First-principles data

trigonal ordered In₀.₇₅Ga₀.₂₅Te₀.₂₅Se₀.₇₅ (P3m1), neutral native Se interstitial (Seᵢ), 32-atom supercell, elemental reference states
functional: PET-OMat-S+D3(BJ) (machine-learned potential)
formation energy: 1.45 eV